Calculated properties

formula	space group	system	method	remark	ΔE_f [eV per atom]
Sc4Zr	I4/m	-	HSE06	doubtful: it includes the strain energy of another functional's geometry	0.0
ordered CdSe0.5Te0.5	I-42d	-	SevenNet-l3i5 (machine-learned potential)	-	-0.5
ordered W0.8Mo0.2Si2	C2/m	-	SCAN+rVV10	doubtful: it includes the strain energy of another functional's geometry	-0.3
InPd2SnBi	C2/m	-	PET-OMat-S (machine-learned potential)	-	-0.3
ordered Sr1.5Ca1.5Sn5	C2	-	PBEsol	-	-0.6
Fe3Co8Pd2	C2/m	-	PBEsol	-	0.0
TaMoS2Se2	P2/m	free-standing 2D crystal, number of layers: 1	r²SCAN+D3(BJ)	-	-0.9
Fe2Pd3Pt3	Fmmm	-	HSE06	not the ground state; doubtful: it includes the strain energy of another functional's geometry	-0.4
Cd2ZnS2Te	P3m1	-	HSE06	doubtful: it includes the strain energy of another functional's geometry	-0.7
ScZrFeSiGe	Cm	-	HSE06	-	-0.6
Ag3I2ClBr6	C2/m	-	HSE06	-	-0.3
MoCoGe	Pnma	-	r²SCAN+rVV10	-	-0.1